DFT results

Task: estimate the DFT-r2SCAN result for Ba2NdBiO6 (space group C2/m) (remark: 4f moments left out).
Answer: net moment 0.00 μB per atom

Q: What does optB86b-vdW give for ILuO3Th (space group P4/nmm, #129)?
A: The net moment is 0.00 μB per atom.

Q: What does r2SCAN+rVV10 give for SrAu4 (space group Cmmm)?
A: The net moment is 0.00 μB per atom.

Task: estimate the r2SCAN+rVV10 result for AgBr4Cs2 (space group I4/mmm, #139).
Answer: net moment 0.00 μB per atom

Task: estimate the r2SCAN+rVV10 result for AgAuHgI4 (space group I-4, #82).
Answer: net moment 0.00 μB per atom

Q: What does r2SCAN+rVV10 give for YCuAs2 (space group P4/nmm)?
A: The net moment is 0.00 μB per atom.

Task: estimate the r2SCAN+rVV10 result for Ti2Mo3Si3 (space group P1).
Answer: net moment 0.00 μB per atom

Task: estimate the r2SCAN+rVV10 result for Tl6SeCl4 (space group P4/mnc).
Answer: net moment 0.00 μB per atom

Q: What does r2SCAN+rVV10 give for BrITl2 (space group R-3m, #166)?
A: The net moment is 0.00 μB per atom.

Task: estimate the DFT-HSE06 result for O7Pb2Ta2 (space group Ima2, #46).
Answer: net moment 0.00 μB per atom

Task: estimate the r2SCAN+rVV10 result for Cu3TiS4 (space group P-43m) (remark: the magnetic order is undecided).
Answer: net moment 0.10 μB per atom

Q: What does DFT-r2SCAN give for F3HNa3Rb (space group Pm-3m, #221)?
A: The net moment is 0.00 μB per atom.

Task: estimate the r2SCAN+rVV10 result for KLiO (space group P6_3/mmc, #194).
Answer: net moment 0.00 μB per atom

Q: What does DFT-r2SCAN give for AuCaGe (space group P6_3/mmc, #194)?
A: The net moment is 0.16 μB per atom.

Task: estimate the DFT-r2SCAN result for Ca2H6LiRh (space group Fm-3m, #225).
Answer: net moment 0.00 μB per atom

Task: estimate the DFT-r2SCAN result for BGa3O6 (space group Cm, #8).
Answer: net moment 0.00 μB per atom

Task: estimate the DFT-r2SCAN result for H6Mg2Os (space group Fm-3m, #225).
Answer: net moment 0.00 μB per atom

Q: What does DFT-r2SCAN give for monoclinic Nb2O6Sr?
A: The net moment is 0.00 μB per atom.

Task: estimate the DFT-r2SCAN result for C2LuMo (space group P6_3/mmc, #194).
Answer: net moment 0.00 μB per atom

Task: estimate the DFT-PBEsol result for ZrBeP (space group P4/nmm).
Answer: net moment 0.00 μB per atom

Q: What does DFT-r2SCAN give for lithium azide (LiN3) (space group C2/m)?
A: The net moment is 0.00 μB per atom.

Task: estimate the DFT-PBEsol result for TlTaS2 (space group P63/mmc).
Answer: net moment 0.00 μB per atom

Q: What does optB86b-vdW give for YBiTe3 (space group R3m)?
A: The net moment is 0.00 μB per atom.

Q: What does r2SCAN+rVV10 give for CCuSc3 (space group R-3c, #167)?
A: The net moment is 0.00 μB per atom.